Within HSE03, Hg2SnGeP4 in #82 is found to have a calculated smallest direct gap of 0.445 eV and a hole mass (harmonic mean over directions) of 0.088 m_e.
the gallium lutetium oxide GaLuO3 in #160 was studied in HSE06@PBE, where its calculated smallest direct gap equals 2.867 eV.
bismuth tungsten oxide (Bi2WO6) in #41 was studied in GAM, where its calculated smallest direct gap equals 2.405 eV.
Within HSE06+D3(BJ), the aluminum hydride Al5H9 in #107 is found to have a calculated smallest direct gap of 3.217 eV and a median energy of the optical transitions of 5.571 eV.
silicon(IV) fluoride (SiF4) in #15 was studied in rVV10, where its calculated smallest direct gap equals 7.503 eV.
Within r²SCAN+rVV10, Mo3Se2S2Te2 in #8 (4.5 GPa) is found to have a calculated smallest direct gap of 1.084 eV.
Within rev-vdW-DF2, W4S4Te3Se in #8 (-0.8% uniaxial deformation along [010]) (remark: doubtful: the gap is so narrow that the bands may be crossed or inverted) is found to have a calculated smallest direct gap of 0.299 eV.
Within GGA-PBEsol, BaTi2O5 in Pnma is found to have a calculated smallest direct gap of 2.970 eV.
Within HSE06+D3, carbon dioxide (CO2) in #136 (2 GPa) is found to have a calculated smallest direct gap of 9.039 eV, a hole mass (harmonic mean over directions) of 2.487 m_e and a median energy of the optical transitions of 11.59 eV.
Within DD-PBE0, the rubidium potassium sulfide RbKS in #62 is found to have a calculated smallest direct gap of 4.196 eV.
Within HSE, Sn2ZnO2Cl2 in #12 is found to have a calculated smallest direct gap of 3.338 eV.
Within r²SCAN, PbCdSTe in #160 (+3% (0001) biaxial strain, out-of-plane dimension fixed) is found to have a calculated smallest direct gap of 0.879 eV.